With PET-OMat-S (machine-learned potential), we obtain for beta-Sn3N4 a volume of 17.1 Å³/atom.
With r²SCAN, we obtain for CaPbTi2O6 [P4/mmm, tetragonal] a volume of 11.9 Å³/atom.